Simulation summary

[ωB97M-V//ωB97X-D3(BJ)] the gas-phase dissociation PH2(NMe2)⁺ → PH2 + NMe2⁺ (rearranged) (remark: not checked against measurements): dissociation energy at 0 K = 0.75 eV
[ωB97X-D3(BJ)] gas-phase Sc(N(CH3)2)3·OH complex preceding the abstraction that gives Sc(CH3NCH2)(N(CH3)2)2 and H2O, 2S+1 = 2: entropy at 298 K and 1 bar relative to the separated reactants = -131.0 J/(mol K), Sc-O distance (additional bond between the two reactants) = 1.91 Å, Sc-O Mayer bond order (additional bond between the two reactants) = 0.88, total Hirshfeld charge on the first reactant's atoms = 0.31 e, net spin population on the first reactant's atoms = 1.00
[r2SCAN+rVV10] isolated Pt adatom on W(110) under 3% biaxial compressive strain (remark: this method missed its lab check on metal adatoms): adsorption energy from the free atom (negative if bound) = -6.851 eV
[optB86b-vdW on r2SCAN geometries] WSi2 (I4/mmm), Fe migration by the interstitial mechanism: magnetic moment of Fe (at the transition state) = 0 μB
[RPBE//r2SCAN+rVV10] OH-terminated α-cristobalite SiO2(101) with 4.9 OH nm⁻² as single silanols, reaction Zn-O-H* + ZrCl4 → Zn-O-ZrCl3* + HCl (next cycle's ligand exchange; following O-H* + ZnMe2 → O-ZnMe* + CH4 and then O-ZnMe* + H2O → O-Zn(OH)* + CH4; the grafted Zn is bonded to one O and one OH of the surface), in-plane supercell area of 1.63 nm² (remark: not checked against measurements): adsorption energy before reaction (negative if bound) = -0.49 eV, reaction energy (from the separated reactants to the separated products) = 0.00 eV, reaction energy (from the separated reactants to the separated products, at the best site found) = 0.31 eV, reaction energy (from the separated reactants to the adsorbed products, before desorption) = 0.06 eV, desorption energy of the gaseous product = -0.06 eV
[binary-encounter-Bethe (BEB) theory on Hartree-Fock orbitals with an ωB97M-V threshold] gaseous LaCl3(py), name: trichloro(pyridine)lanthanum (remark: not checked against measurements): total electron-impact ionization cross section at 12 eV = 0.848 Å², total electron-impact ionization cross section at 15 eV = 4.46 Å², total electron-impact ionization cross section at 20 eV = 10.1 Å², total electron-impact ionization cross section at 30 eV = 17.8 Å², total electron-impact ionization cross section at 50 eV = 24.5 Å², total electron-impact ionization cross section at 70 eV = 25.8 Å²
[transition-state theory on r2SCAN+rVV10] a single Fe adatom at an A step (with a square microfacet) of Ag(111) (remark: this method missed its lab check on barriers): rate per path of descending the step by a hop (25 °C) = 890 s⁻¹, rate per path of descending the step by a hop (100 °C) = 72000 s⁻¹, rate per path of descending the step by a hop (250 °C) = 1.1e+07 s⁻¹, rate per path of descending the step by a hop (400 °C) = 1.7e+08 s⁻¹
[optB88-vdW//rev-vdW-DF2] reaction TiF4* + SiI3* → TiF3* + SiFI3* on C49-TiSi2(021) with Si termination (axis convention a < c < b) (remark: this method puts whole depositions too far uphill; the surface itself rearranges; an adsorbate has partly split): reaction energy (each species adsorbed separately) = 0.02 eV
[HISS] O1 Zn1, P incorporated on the O sublattice (P_{O}), M_tot = 1 μ_B at q = 0, M_tot = 0 μ_B at q = -1 (remark: such values missed their lab check): relaxation energy (charge 0, from the geometry of charge -1) = 0.71 eV, Huang Rhys factor (charge 0, from the geometry of charge -1) = 21, effective phonon energy (charge 0, along the 0/-1 configuration coordinate) = 28 meV, relaxation energy (charge -1, from the geometry of charge 0) = 0.78 eV, Huang Rhys factor (charge -1, from the geometry of charge 0) = 21, effective phonon energy (charge -1, along the 0/-1 configuration coordinate) = 31 meV
[optB88-vdW//rev-vdW-DF2] Ir(CF3C(O)CC(CF3)O)* → Ir* + CF3C(O)CC(CF3)O* on Ir(100) (remark: this method puts whole depositions too far uphill): reaction energy (each species adsorbed separately) = 0.03 eV
[PBE0-D3(BJ)/SMD//B3LYP-D4] Si-O bond-breaking step in wet etching of SiO2 (modeled by the Si(OSiH3)F2-OSiH3 cluster) by liquid water, associative pathway in pure water, 6 extra explicit H2O (remark: this method missed its lab check): Gibbs energy of the reactant complex relative to the separated reactants (25 °C) = 29.6 kJ/mol, Gibbs energy of the first transition state relative to the separated reactants (Si-O forms, 25 °C) = 40.5 kJ/mol, Gibbs energy of the first intermediate relative to the separated reactants (adduct, 25 °C) = 22.9 kJ/mol, Gibbs energy of the second intermediate relative to the separated reactants (adduct, 25 °C) = 21.1 kJ/mol, Gibbs energy of the third transition state relative to the separated reactants (Si-O breaks and H transfer, 25 °C) = 45.1 kJ/mol, Gibbs energy of the product complex relative to the separated reactants (25 °C) = 24.3 kJ/mol
[HSE06 hybrid DFT] Si, Te–Au complex (Te_{Si}–Au_{Si}), charge 0, spin 1/2, about Cs symmetry, nucleus: Si with 3 Si at 2.32 Å and 1 Au at 2.35 Å, 2.35 Å from the atom with the most spin (remark: rough, as it's sensitive to the k-mesh; the isotropic part lacks core polarization): isotropic ²⁹Si hyperfine coupling a = 21.6 MHz, axial ²⁹Si hyperfine coupling b (A∥ = a + 2b) = 0.68 MHz
[r2SCAN meta-GGA] Al1 C1 Ti2 (No. 194), MAX phase, tensile loading along [2-1-10] under uniaxial-stress conditions: transverse strain (along [0001], at 1% tensile strain) = -0.2 %, transverse strain (along [0001], at 2.5% tensile strain) = -0.4 %, transverse strain (along [0001], at 5% tensile strain) = -0.9 %, transverse strain (along [0001], at 7.5% tensile strain) = -1.3 %, transverse strain (along [0001], at 10% tensile strain) = -1.7 %, transverse strain (along [0001], at 12.5% tensile strain) = -2.1 %
[r2SCAN+rVV10] planar-constrained layered hexagonal phase of Al0.75Sc0.25N with 2.08% of the cations replaced by Hf and 2.08% of the anions by C, zero stress, one Al35Sc12HfCN47 special quasirandom structure (SQS): effective coordination number of N = 4.6, mean bond length of N = 2.001 Å, effective coordination number of C = 4.9, mean bond length of C = 2.017 Å
[HSE06 hybrid DFT] baddeleyite-type HfO2, La–C complex (La_{Hf}–C_{O}), charge-state-specific ground-state geometry (remark: the supercell may bias an open shell's anisotropy; it may have changed its form; not checked against measurements): change in formation energy at -2% biaxial strain in the (001) plane (charge 0) = 324 meV
[LAK on r2SCAN geometries] amorphous oxide of In and Ga in the atomic ratio 3:1, O atom (bonded to 3 In and 1 Ga at 1.89 to 2.25 Å), no defects, quench #5 (remark: such values missed their lab check; a learned potential made the glass): quadrupole coupling C_Q of ¹⁷O = 1.12 MHz
[HSE06 hybrid DFT] Fe-on-In substitutional defect near the amorphous HfO2/amorphous In3GaZn2O8 heterointerface, 0.7 Å from interface 2 in a-In3GaZn2O8, coordinated by 6 O (remark: one site in one model; one charge is only metastable; the glass itself may hold the carrier): transition level above valence band of amorphous In3GaZn2O8 (0/-1) = 2.72 eV, transition level below conduction band of amorphous In3GaZn2O8 (0/-1) = -0.46 eV, transition level above valence band of amorphous HfO2 (0/-1) = 2.71 eV, transition level below conduction band of amorphous HfO2 (0/-1) = 2.85 eV
[HSE06 hybrid DFT] α-quartz GeO2, Si–F complex (Si_{Ge}–F_{O}), charge 0, spin 1/2, about C1 symmetry, nucleus: O with 2 Ge at 1.74 to 1.77 Å, 1.77 Å from the atom with the most spin (remark: this charge is never the stable one): net p spin on the atom (in its PAW sphere) = 0.092 electrons
[HSE06 on r2SCAN geometries] Br-doped In2O3 (Ia-3, 4.17% of O sites substituted, 1.9×10²¹ cm⁻³), periodic neutral impurities, r2SCAN lattice of the undoped host, spin-orbit coupling neglected (remark: this method missed its lab check): Fermi level above the valence band edge = 4.205 eV, rise of the absorption edge = 1.644 eV, optical effective mass of the electrons = 0.432 m_e, unscreened plasma energy = 2.47 eV
[r2SCAN meta-GGA] amorphous In-Ga-Zn oxide (In:Ga:Zn = 5:1:6), In atom (bonded to 6 O; 2.54 Å from the defect) at interstitial H (charge +1; as a hydroxyl; nearest metals Zn at 2.2 Å, In at 2.5 Å, Zn at 2.5 Å, In at 2.5 Å and In at 2.6 Å) (remark: not checked against measurements; a learned potential made the glass; without the cell's charged background, about 0.2 eV higher per unit of positive charge; with the core hole its sign may differ): initial-state In 1s binding-energy shift (relative to its element's mean in the defect-free film) = -0.30 eV, initial-state In 1s binding-energy shift (relative to the same atom without the defect) = 0.13 eV
[r2SCAN meta-GGA] a-InGaZnO4 at a low density of 5.53 g/cm³, In atom (neighbours O at 2.07, 2.12, 2.18 and 2.34 Å; nearest metal Ga at 3.28 Å; 2.12 Å from the defect) with the most spin in its sphere at an O vacancy with one H 2.6 Å away (charge 0; as H on metal; the missing O was bonded to 4 In; the metals nearest to the vacant site are In at 2.1 Å, In at 2.2 Å, In at 2.6 Å, In at 2.7 Å and Ga at 3.6 Å) (remark: not checked against measurements; a learned potential made the glass; this method's Ga and In couplings were 30 to 70% too small in two measured radicals; the isotropic part lacks core polarization; this form is never the stable one in HSE06): isotropic ¹¹⁵In hyperfine coupling = 2727 MHz, principal ¹¹⁵In hyperfine value (smallest in size) = 2638 MHz, principal ¹¹⁵In hyperfine value (middle in size) = 2642 MHz, principal ¹¹⁵In hyperfine value (largest in size) = 2902 MHz
[ωB97X-D3(BJ)] gas-phase HI addition to Nb((CH3)3CN)(N(CH3)2)3 forming Nb((CH3)3CNH)(N(CH3)2)3I: Hirshfeld charge on the Nb in the first reactant = 0.78 e, H-I distance (reacting bond in the second reactant) = 1.61 Å, H-I Mayer bond order (reacting bond in the second reactant) = 0.99
[LAK on r2SCAN geometries] amorphous oxide of Ga and Zn in the atomic ratio 5:1, Ga atom (bonded to 4 O; 3.79 Å from the defect) at an O vacancy holding one H (charge +1; as H on metal; the missing O was bonded to 3 Ga; nearest metals Ga at 1.6 Å, Ga at 2.0 Å, Ga at 3.0 Å, Ga at 3.1 Å and Zn at 3.3 Å) (remark: such values missed their lab check; a learned potential made the glass; includes a lasting rearrangement of the glass): quadrupole coupling C_Q of ⁷¹Ga = 22.7 MHz
[DFT (PBEsol)] uncovered (0001) face of ruthenium, band of the antisymmetric deformation of CH3 bonded to C (8 modes per cell) at the reacting site after the step SiH3(NiPr2) → SiH3* + NiPr2*, in-plane cell area of 1.0 nm² (remark: not checked against measurements; the product may have lower forms): infrared intensity (per cell, field normal to the surface) = 13 km/mol
[r2SCAN + T-matrix] cubic In2O3, Ga incorporated on the In sublattice (Ga_{In}), In site with S6 symmetry, neutral charge state (remark: not checked against measurements): lowest resonant phonon-scattering frequency (sharp or broad, from the scattering phase shifts) = 3.9 THz
[HISS] H-decorated O vacancy near the interface of amorphous Hf0.5Zr0.5O2 on amorphous SiO2, 0.3 angstroms inside the Hf0.5Zr0.5O2 (amorphous) from interface 1 (remark: one site in one model; a metastable level in HSE06; the passivant doesn't stay bonded at the defect; includes a wider rearrangement of the stack; the same calculation in HSE06 missed its lab check): transition level above valence band of amorphous Hf0.5Zr0.5O2 (+3/+2) = 5.52 eV, transition level above valence band of amorphous Hf0.5Zr0.5O2 (+2/+1) = 0.77 eV
[r2SCAN with HSE06 band edges] tetragonal PbTiO3, Li incorporated on the Ti sublattice (Li_{Ti}), under the most favourable growth conditions for the dopant, Δμ_Li = -2.95 eV and Δμ_Ti = -8.05 eV relative to the elemental phases (remark: not checked against measurements): formation energy with Fermi level at valence band top (charge -3) = 4.49 eV, formation energy with Fermi level in mid gap = -0.10 eV
[PBEsol on HSE06 geometries] Hf1 O4 Zr1 (No. 7), W–F complex (W_{Hf}–F_{O}), polar orthorhombic phase, Hf and Zr in alternate (001) planes, charge -1, spin 1, on the O site with 2 Hf and 1 Zr at a mean 2.11 Å, about C1 symmetry, nucleus: Zr with 7 O at 2.07 to 2.34 Å and 1 W at 2.81 Å, 2.81 Å from the atom with the most spin (remark: hardly checked against measurements for such a metal; the isotropic part lacks core polarization): axial ⁹¹Zr hyperfine coupling b (A∥ = a + 2b) = 1.03 MHz
[r2SCAN+rVV10] Nb at the coincidence interface of Mo(110) with two sheets of graphene, substituting on the most compressed Mo site, one solute atom per 1.12 nm², matched at 16:22 surface cells, rotated by 6.2°, graphene strained by -0.1% and -2.6% (remark: not checked against measurements; an idealized interface, with no sites tried inside the graphene): segregation energy from a substitutional site in bulk Mo (negative if bound) = -0.22 eV
[HSE06 on r2SCAN geometries] amorphous In-Ga-Zn oxide (In:Ga:Zn = 1:2:1), In atom (bonded to 6 O; 3.96 Å from the defect) at an O vacancy with one H 3.9 Å away (charge -1; as H on metal; the missing O was bonded to 1 In and 2 Ga; the metals nearest to the vacant site are In at 1.4 Å, Ga at 1.7 Å, Zn at 2.2 Å, Ga at 2.8 Å and Zn at 3.6 Å) (remark: such values missed their lab check, which had only other elements; a learned potential made the glass; metals trap two of the electrons, and in HSE06 such forms are almost never as stable as charge +1): quadrupole coupling C_Q of ¹¹⁵In = -159 MHz
[DD-PBE0 on HSE06 geometries] α-Al2O3 (No. 167), O–La complex (O_{i}–La_{Al}), charge state -1, total spin 1/2, approximate point group C1 (remark: this charge is never the stable one): net spin on all the Al atoms = -0.03 electrons, net spin on all the La atoms = 0.00 electrons, net spin on all the O atoms = 1.02 electrons
[binary-encounter-Bethe (BEB) theory on G0W0 levels//ωB97X-D3(BJ)] gaseous Zr(NMe2)3, name: tris(dimethylamido)zirconium (remark: not checked against measurements): total electron-impact ionization cross section at 50 eV = 31.4 Å², total electron-impact ionization cross section at 70 eV = 32.8 Å², total electron-impact ionization cross section at 100 eV = 31.6 Å², total electron-impact ionization cross section at 200 eV = 24.7 Å², total electron-impact ionization cross section at 500 eV = 14.4 Å², total electron-impact ionization cross section at 1000 eV = 8.67 Å²